First-principles data

crystal & space group & system & theory & remark & result \\
\hline
SiC & P63mc & single Shockley stacking fault (4,2) on (0001), 6H polytype, Zhdanov numbers counted towards the Si face, under 3% compressive strain along the plane's normal, counting the work against that constant stress & r2SCAN & - & expansion normal to the fault plane -0.001 angstrom; change in electron potential energy across the fault in the direction of the cation face 0.001 eV \\
the gas-phase reaction Ru(C6H6)(chd) → Ru(chd) + C6H6 & - & chd: 1,3-cyclohexadiene & a collision-limit estimate on CCSD(T)//PBE0-D3(BJ) & not checked against measurements & log10 of an upper bound on the high-pressure rate constant in s⁻¹ at 200 °C -17.6; log10 of an upper bound on the high-pressure rate constant in s⁻¹ at 300 °C -11.3; log10 of an upper bound on the high-pressure rate constant in s⁻¹ at 400 °C -6.8 \\